With DFT (LDA), we obtain for Si2GeSn [Pmma] (+0.8% uniaxial strain along [100]) a lattice constant a of 4.033 Å, a lattice constant b of 4.052 Å, a lattice constant c of 11.48 Å, a density of 4.382 g/cm³, a mean distance to the nearest neighbour of 2.441 Å and a shortest distance from Si to its first shell of neighbours of 2.389 Å.

Calculations on a two-dimensional crystal of TiNiO2Br2 with DFT (PBEsol) yield a lattice constant a of 3.349 Å, a lattice constant b of 3.831 Å, a mean distance to the nearest neighbour of 2.127 Å and a height between the outermost atoms of 5.264 Å.